Simulation summary

According to r²SCAN, Hg3Hf5N3 in No. 156 has a mean atomic volume of 16.1 Å^3/atom.